Computed values

Within r2SCAN+SOC, InGa3Al2P2As4 in P1 (remark: doubtful: it includes the strain energy of another functional's geometry) is found to have an energy of mixing from Ga2AlPAs2 and In2AlPAs2 in the Cm structure of 9.834 meV/atom.
Mg3BAsO3 in P63/mmc was studied in HSE06, where its theoretical band gap equals 1.5 eV.
Mg2IrCu3 in R-3m was studied in PBEsol, where its lowest optical phonon at the zone centre (negative if imaginary) equals 80.94 cm⁻¹, its resistivity from phonons at 300 K (in the basal plane) equals 12.14 μΩ cm, its resistivity from phonons at 300 K (along c) equals 16.59 μΩ cm, its electron-phonon coupling constant λ equals 0.246 and its electrons' mean free path at 300 K equals 9.750 nm.
Within optB88-vdW, VNbGe4 in C2/m is found to have a volume of 16 Å³/atom.
Pt2Se3Te in P3m1 (+2% uniaxial strain along [1-100]) was studied in optB88-vdW, where its volume equals 23 Å³/atom.
Within r2SCAN, In3Al2SbSe6 in C2/m (remark: without LO-TO splitting) is found to have a top optical phonon of 286 cm-1.
Within GFN1-xTB (tight binding), Nb8Ag in I4/mmm ((001) in-plane biaxial strain of +1%) is found to have a lowest optical phonon at the zone centre (negative if imaginary) of 55.29 cm⁻¹.
Within PBEsol+DMFT, Fe8SbAs3 in I4mm is found to have a theoretical band gap of 0.0 eV.
Ba5SSe4 in Immm (+1.6% uniaxial strain along [010]) was studied in r2SCAN, where its lattice constant a equals 4.656 Å, its lattice constant b equals 6.713 Å, its lattice constant c equals 23.30 Å, its density equals 4.718 g/cm³, its mean distance to the nearest neighbour equals 3.280 Å and its shortest distance from S to its first shell of neighbours equals 3.235 Å.
Within SG4, CaAu4Ag2 in I4/mmm is found to have a density of states within about 0.2 eV of the Fermi level of 0.320 states/eV per atom.
Within r2SCAN, RbLi2Sb in R3m is found to have a mean electron mass of 0.23 m_e.
Ga5Al2SbAs6 in R3m (+1% uniaxial strain along [11-20]) was studied in HISS+SOC, where its theoretical band gap equals 0.7 eV.
CdZnPb2Sb4 in I-4 was studied in SevenNet-l3i5 (machine-learned potential) (remark: without LO-TO splitting), where its top optical phonon equals 164 cm-1.
NaYO2 in P63/mmc (+2% uniaxial strain along [11-20]) was studied in LDA, where its energy relative to the unstrained cell equals 3.385 meV/atom and its uniaxial stress, positive in tension equals 4.192 GPa.
Within PBEsol, RuFeO3 in Amm2 (remark: not the ground state) is found to have a longitudinal speed of sound in a polycrystal of 5.683 km/s, a transverse speed of sound in a polycrystal of 2.595 km/s and an elastic Debye temperature of 386.0 K.
Within PET-MAD-S 1.6 (machine-learned potential), Zr2PdBi3 in P-4m2 is found to have a bulk modulus of 83 GPa.
K3H2F in Immm was studied in LDA, where its theoretical smallest direct gap equals 3.685 eV.
Cs2InCl5 in I4mm was studied in PET-OMAD-S (machine-learned potential), where its elastic constant C44 equals 4.78 GPa, its Poisson's ratio (Hill average) equals 0.313, its longitudinal speed of sound in a polycrystal equals 2.190 km/s, its transverse speed of sound in a polycrystal equals 1.143 km/s and its elastic Debye temperature equals 116.2 K.
K2Li2ThS4 in C2/m was studied in PBEsol, where its lowest optical phonon at the zone centre (negative if imaginary) equals 70.65 cm⁻¹, its mean electronic relative permittivity equals 4.482 and its long-wavelength refractive index (mean over directions) equals 2.117.
Cd3HgZn2Te6 in Cm (+3% biaxial strain in the (100) plane, other dimensions held) was studied in Stillinger-Weber (force field), where its lowest optical phonon at the zone centre (negative if imaginary) equals 45.57 cm⁻¹.
Within CAM-B3LYP+SOC, Cd2HgZnS3Se in Pm is found to have a theoretical band gap of 4.0 eV.
Pd4Au4Ge in I4/mmm was studied in GAM (remark: without LO-TO splitting), where its top optical phonon equals 168 cm-1.
Within PBEsol, CsRbBr2 in R-3m is found to have a lowest optical phonon at the zone centre (negative if imaginary) of 53.10 cm⁻¹, a mean electronic relative permittivity of 2.628, a long-wavelength refractive index (mean over directions) of 1.621 and a birefringence (extraordinary less ordinary index) of 0.003.
Within r2SCAN-L, TiSiC2 in R3m is found to have a hole mass (harmonic mean over directions) of 1.466 m_e.
Within optB88-vdW, Ag7TaO6 in R3 is found to have an energy of formation of -0.9 eV/atom.
ScGa2AlN4 in P3m1 ((0001) in-plane biaxial strain of -4.5%) was studied in PET-OMat-S (machine-learned potential), where its volume equals 11 Å³/atom.
CaTlSeBr in R3m was studied in r2SCAN+rVV10, where its lowest optical phonon at the zone centre (negative if imaginary) equals 52.51 cm⁻¹.
Within HSE06, SrCaCdTeO6 in Cm is found to have a theoretical band gap of 3.5 eV.
Within PET-OMat-S (machine-learned potential), ScInW2O8 in P-3m1 is found to have a lowest optical phonon at the zone centre (negative if imaginary) of 21.75 cm⁻¹.
BaAs2B2O7 in R32 was studied in PBEsol, where its lowest optical phonon at the zone centre (negative if imaginary) equals 76.01 cm⁻¹, its mean electronic relative permittivity equals 3.688, its long-wavelength refractive index (mean over directions) equals 1.920 and its birefringence (extraordinary less ordinary index) equals -0.136.
Nb2W2CN3 in Pm was studied in SevenNet-l3i5 (machine-learned potential), where its volume equals 11 Å³/atom.
Within r2SCAN, ScZrAl4 in F-43m is found to have a phonon-limited resistivity at 300 K of 17 μΩ cm.